{"compound": "SmZn2Al2", "space_group": "I4/mmm", "method": "HSE", "remark": "not the ground state", "theoretical VBM–CBM gap [eV]": 0.00}